Calculated properties

Crystal  System  Functional  Remark  Barrier for the back reaction of the adsorbed products [eV]
otherwise H-covered Si(001)-2×1 with rebonded SB steps  reaction AsH2* + H* → AsH* + H2(g) (elimination from an adsorbed fragment; the group's H leaves with the other site's H) at two neighbouring rebonded atoms at a step's foot (Si-AsH2 and Si-H), 4.73 nm² cell  HSE06-D3(BJ)//r2SCAN+rVV10  not checked against measurements; a spin crossing wasn't calculated; the path's product lies well above the lowest  0.10